DFT results

compound & case & theory & remark & log10 of the rate per molecule in s⁻¹ at a co-reactant partial pressure of 100 Pa and 200 °C & log10 of the rate per molecule in s⁻¹ at a co-reactant partial pressure of 100 Pa and 300 °C & log10 of the rate per molecule in s⁻¹ at a co-reactant partial pressure of 100 Pa and 400 °C \\
\hline
the gas-phase reaction BiF3 + NH3 → BiF2(NH2) + HF & - & transition-state theory on ωB97M(2)//PBE0-D3(BJ) & not checked against measurements; the saddle lies below the separated products; the barrier from the reactants' complex may be much higher & 1.2 & 1.6 & 1.8 \\
gas-phase reaction TeMe2 + NH3 → TeMe(NH2) + CH4 & - & transition-state theory on ωB97M(2)//PBE0-D3(BJ) & not checked against measurements; the barrier from the reactants' complex may be much higher & -29.2 & -23.6 & -19.6 \\
the gas-phase reaction P(NMe2)3 + NH3 → P(NH2)(NMe2)2 + HNMe2 & - & transition-state theory on r²SCAN-D4//PBE0-D3(BJ) & not checked against measurements; the barrier from the reactants' complex may be much higher & -17.5 & -14.1 & -11.7 \\
gas-phase reaction Hf(MeCp)2Me(OMe) + NH3 → Hf(MeCp)2Me(NH2) + MeOH & - & transition-state theory on CCSD(T)//ωB97M-V & not checked against measurements; the barrier from the reactants' complex may be much higher & -7.6 & -6.0 & -4.9 \\
gas-phase reaction TiCl4 + H2O → TiCl3(OH) + HCl & - & transition-state theory on ωB97M(2)//PBE0-D3(BJ) & not checked against measurements; the barrier from the reactants' complex may be much higher & -1.9 & -1.0 & -0.3 \\
gas-phase reaction Fe(dmap)3 + H2O → Fe(OH)(dmap)2 + Hdmap & dmap: 1-dimethylamino-2-propoxo & transition-state theory on ωB97M(2)//PBE0-D3(BJ) & not checked against measurements; the saddle lies below the separated products; the reactants first form a complex; the barrier from the reactants' complex may be much higher & 1.1 & 1.1 & 1.2 \\
gas-phase reaction GeF4 + NH3 → GeF3(NH2) + HF & - & transition-state theory on r²SCAN-D4//PBE0-D3(BJ) & not checked against measurements; the barrier from the reactants' complex may be much higher & -0.1 & 0.5 & 0.9 \\
gas-phase reaction WBr4 + NH3 → WBr3(NH2) + HBr & - & transition-state theory on ωB97M-V//PBE0-D3(BJ) & not checked against measurements; the barrier from the reactants' complex may be much higher & -2.8 & -1.7 & -0.8 \\
gas-phase reaction TiEt4 + H2S → TiEt3(SH) + C2H6 & - & transition-state theory on PBE0-D3(BJ) & not checked against measurements; the barrier from the reactants' complex may be much higher & -0.8 & -0.4 & -0.1 \\
the gas-phase reaction Sb(OiPr)3 + H2O → Sb(OH)(OiPr)2 + iPrOH & - & transition-state theory on ωB97M-V//PBE0-D3(BJ) & not checked against measurements; the barrier from the reactants' complex may be much higher & -2.3 & -1.5 & -1.0 \\
gas-phase reaction Ni(dmamp)2 + HF → NiF(dmamp) + Hdmamp & dmamp: 1-dimethylamino-2-methyl-2-propoxo & transition-state theory on PBE0-D3(BJ) & not checked against measurements; the saddle lies below the separated products; a ground state's spin is unsure; the reactants first form a complex; the products need a change of spin; the barrier from the reactants' complex may be much higher & 6.5 & 5.9 & 5.4 \\
gas-phase reaction Rh(C5Me5)(CO)2 + H2 → RhH(CO)2 + C5Me5H & - & transition-state theory on r²SCAN-D4//PBE0-D3(BJ) & not checked against measurements; the saddle lies below the separated products; oxidative addition wasn't searched & -11.9 & -9.2 & -7.3 \\
gas-phase reaction NbF5 + H2 → NbHF4 + HF & - & transition-state theory on CCSD(T)//PBE0-D3(BJ) & not checked against measurements & -12.6 & -9.7 & -7.6 \\
gas-phase reaction WO2Cl2 + NH3 → WO2Cl(NH2) + HCl & - & transition-state theory on PBE0-D3(BJ) & not checked against measurements; the barrier from the reactants' complex may be much higher & -3.2 & -2.2 & -1.4 \\
the gas-phase reaction InMe3 + HF → InMe2F + CH4 & - & transition-state theory on PBE0-D3(BJ) & not checked against measurements; the barrier from the reactants' complex may be much higher & 3.6 & 3.6 & 3.5 \\
gas-phase reaction InBr3 + H2S → InBr2(SH) + HBr & - & transition-state theory on CCSD(T)//PBE0-D3(BJ) & not checked against measurements; the saddle lies below the separated products; the barrier from the reactants' complex may be much higher & 0.5 & 0.9 & 1.2 \\